Computed values

| crystal | case | theory | remark | result |
|---|---|---|---|---|
| gaseous NbH | name: niobium monohydride | B2GP-PLYP-D3(BJ)//ωB97X-D3(BJ) | not checked against measurements | vertical ionization energy 6.99 eV; adiabatic ionization energy 6.98 eV |
| gaseous NbO2 | name: niobium dioxide | CCSD(T)//ωB97X-D3(BJ) | not checked against measurements | vertical ionization energy 7.76 eV; vertical electron affinity 1.77 eV; adiabatic electron affinity 1.84 eV; anion vertical detachment energy 1.83 eV |
| gaseous SnCl(OH)2 | name: chlorodihydroxotin | CCSD(T)//ωB97X-D3(BJ) | not checked against measurements | vertical ionization energy 9.18 eV; adiabatic ionization energy 8.25 eV; vertical electron affinity 2.67 eV; adiabatic electron affinity 3.50 eV; anion vertical detachment energy 4.19 eV |
| gaseous GaCl2(Me-amd) | name: dichloro(N,N'-dimethylacetamidinato)gallium | PBE0-D3(BJ)//ωB97X-D3(BJ) | not checked against measurements | vertical ionization energy 8.43 eV; adiabatic ionization energy 8.07 eV; adiabatic electron affinity (the anion is rearranged) 0.38 eV; anion vertical detachment energy (the anion is rearranged) 2.99 eV |